Simulation summary

YSc₃AlN₅ (Imm2) | r²SCAN | hole effective mass m_h* harmonically averaged over directions: 0.390 mₑ
WMoSSe₃ (Pm) | rev-vdW-DF2 | hole effective mass m_h* harmonically averaged over directions: 0.928 mₑ